Computed values

* K3TaNb2O9 (Cm), +1% biaxial strain in the (001) plane: PBEsol longest O bond length in the first coordination shell 2.151 Å, ε_⊥ (normal to the (001) plane) -0.993 %
* HfNb₂TiO₈ (Pm), at 8 GPa: r2SCAN longest O bond length in the first coordination shell 2.082 Å, dilatation ΔV/V -3.117 %
* La₂Ti₂O₇ (Cmc2₁), -1.2% [010] uniaxial strain: PBEsol longest O bond length in the first coordination shell 1.981 Å, mean lateral strain ε_lat 0.226 %
* LaPb2NbO6 (Amm2), +1.5% biaxial strain in the (001) plane: PBE longest O bond length in the first coordination shell 2.761 Å, ε_⊥ (normal to the (001) plane) -2.053 %
* HfO₂ (Pca2₁), +0.8% (010) biaxial strain: PBEsol longest O bond length in the first coordination shell 2.238 Å, ε_⊥ (normal to the (010) plane) -0.575 %
* Ta₂O₅ (Cmmm), +1.5% (001) biaxial strain: PBE longest O bond length in the first coordination shell 2.264 Å, ε_⊥ (normal to the (001) plane) -0.162 %
* ordered W₀.₅Mo₀.₅O₃ (Amm2), at 4.5 GPa: PBE longest O bond length in the first coordination shell 1.896 Å, dilatation ΔV/V -3.424 %
* alpha-PbO2-type TiO₂, -3% (010) biaxial strain: PBE longest O bond length in the first coordination shell 2.137 Å, ε_⊥ (normal to the (010) plane) 3.311 %
* SnSiO4 (F222): PBE longest O bond length in the first coordination shell 1.970 Å
* TiVO₄ (Pmc2₁), -1% (001) biaxial strain: PBE longest O bond length in the first coordination shell 1.960 Å, ε_⊥ (normal to the (001) plane) 0.825 %
* SrHfTa₂O₈ (Cm), +1.5% (001) biaxial strain: PBEsol longest O bond length in the first coordination shell 2.144 Å, ε_⊥ (normal to the (001) plane) 0.126 %
* ZnSiO₃ (Ibam): PBE longest O bond length in the first coordination shell 1.641 Å